Simulation summary

rhombohedral In5PAsSb3 [R3m]
functional: LDA
DOS within ~0.2 eV of E_F: 0.049 states/eV per atom

TiNb2 [Fd-3m], on the lattice of TiW2
functional: r2SCAN
DOS within ~0.2 eV of E_F: 1.782 states/eV per atom
ħω_p (directional average): 4.596 eV
ρ × λ (directional average): 6.706 10⁻¹⁶ Ω m²